{"compound": "HfBaS3", "space_group": "No. 65", "method": "r²SCAN", "formation energy [eV per atom]": -2.11}
{"compound": "PbFe2Ba3O9", "space_group": "No. 164", "method": "LDA", "remark": "not the ground state; doubtful: it includes the strain energy of another functional's geometry", "formation energy [eV per atom]": -2.20}